Simulation summary

cubic LaScAl4 in F-43m, SL with (m, n) = (1, 1) | PBEsol | volume: 20.0 Å³/atom
orthorhombic Au3GaTe2Se2 in Fmm2, SL with (m, n) = (1, 1) | PET-OMat-S (machine-learned potential) | formation energy: -0.15 eV/atom
CrFePt6 in P4/mmm, 1 + 1 superlattice | WC (remark: doubtful: it includes the strain energy of another functional's geometry) | formation energy: -0.22 eV/atom
UCuP2 in P4/nmm | PET-OMat-S (machine-learned potential) | bulk modulus: 113 GPa
tetragonal MnCoRu4Sb2 in P4/mmm, SL with (m, n) = (2, 2) | PBEsol+DMFT (remark: not the ground state) | calculated band gap: 0.00 eV
monoclinic Al2SeSBrCl in Pm, SL with (m, n) = (1, 1) | PBEsol+D3 | mean electron effective mass: 0.32 m_e
PbGe5 in P21/m | PET-OMat-S (machine-learned potential) | volume: 27.0 Å³/atom
tetragonal HfVRuNi in P4mm | MS-B86bl | density of states within about 0.4 eV of the Fermi level: 0.978 states/eV per atom
orthorhombic Pd2AlCu in Pmmm, SL with (m, n) = (3, 3) | PBEsol | elastic Debye temperature: 372.6 K
trigonal CdHgC2N4 in P-3m1, SL with (m, n) = (3, 3) | PBEsol | hole mass (harmonic mean over directions): 1.459 m_e
hexagonal Ir2SnGe in P-6m2, SL with (m, n) = (1, 1) | revTPSS | density of states within about 0.4 eV of the Fermi level: 0.355 states/eV per atom
monoclinic Zr8MnNi in C2/m, SL with (m, n) = (2, 2) | r²SCAN | formation energy: -0.04 eV/atom